{"formula": "Hf6ZrTiN2", "sg": "P4/mmm", "case": "P4/mmm order with 33% unlike pairs", "xc": "HSE06", "calculated band gap E_g [eV]": 0.00}
{"formula": "KRuO3", "sg": "R-3, rhombohedral", "xc": "optB86b-vdW", "remark": "doubtful: it includes the strain energy of another functional's geometry", "formation energy per atom [eV/atom]": -1.42}
{"formula": "InAl3N2P2", "sg": "Cmm2", "xc": "LDA", "DOS within ~0.2 eV of E_F [states/eV per atom]": 0.105}
{"formula": "Pb5Mg2Se2Te5", "sg": "R3m", "xc": "BEEF-vdW", "remark": "doubtful: it includes the strain energy of another functional's geometry", "formation energy per atom [eV/atom]": -0.56}